Within DFT-r2SCAN, Nb2CoP [P21/m] is found to have a mean Nb Bader volume of 14.0 Å³, a mean Co Bader volume of 13.6 Å³ and a mean P Bader volume of 16.3 Å³. monoclinic IrCdCl6 [C2] was studied in r2SCAN+rVV10, where its mean Cd Bader volume equals 15.9 Å³, its mean Ir Bader volume equals 14.0 Å³ and its mean Cl Bader volume equals 27.5 Å³. Within r2SCAN+rVV10, monoclinic C14H19NO [Pc] is found to have a mean C Bader volume of 9.6 Å³, a mean H Bader volume of 6.4 Å³, a mean O Bader volume of 16.8 Å³ and a mean N Bader volume of 11.8 Å³. Within DFT-r2SCAN, orthorhombic Zn2AuMgSr [Imm2] is found to have a mean Sr Bader volume of 19.6 Å³, a mean Mg Bader volume of 7.8 Å³, a mean Au Bader volume of 33.9 Å³ and a mean Zn Bader volume of 24.3 Å³. orthorhombic Cr2VC [Cmcm] was studied in DFT-r2SCAN, where its mean V Bader volume equals 9.6 Å³, its mean Cr Bader volume equals 10.2 Å³ and its mean C Bader volume equals 9.5 Å³. hexagonal In3Mg6La2 [P-62m] was studied in DFT-r2SCAN, where its mean La Bader volume equals 27.9 Å³, its mean Mg Bader volume equals 12.7 Å³ and its mean In Bader volume equals 52.6 Å³. Within r2SCAN+rVV10, 3R-MoSe2 [R3m] is found to have a mean Mo Bader volume of 13.8 Å³ and a mean Se Bader volume of 24.1 Å³. orthorhombic Zr3CTe [Cmcm] was studied in DFT-r2SCAN, where its mean Zr Bader volume equals 16.2 Å³, its mean C Bader volume equals 15.4 Å³ and its mean Te Bader volume equals 30.4 Å³.